First-principles data

With r2SCAN meta-GGA, we obtain for CdS (P63mc) (wurtzite structure, in shear on (10-10) along [-12-10], other stresses relaxed) a length of the most stretched Cd–S bond at 17.5% shear strain of 2.568 Å, a length of the most stretched Cd–S bond at 21% shear strain of 2.577 Å, a length of the most stretched Cd–S bond at 24.5% shear strain of 2.588 Å, a length of the most stretched Cd–S bond at 26.3% shear strain of 2.593 Å, a length of the most stretched Cd–S bond at 28% shear strain of 2.599 Å and a length of the most stretched Cd–S bond at 29.8% shear strain of 2.603 Å.